When the nearest metal to an H on metal at an O vacancy holding one H (charge -1; with two electrons trapped on metals) in amorphous ternary oxide containing gallium and zinc in a mole ratio of 1 to 5 is calculated with r2SCAN ΔSCF (remark: not checked against measurements; a learned potential made the glass; some sites may ionize in a larger cell; some sites aren't minima in HSE06; most sites are probably less stable than at charge +1), the Zn 2p binding energy shift scatter (1σ, 19 sites where the selected atom is Zn) is 0.28 eV.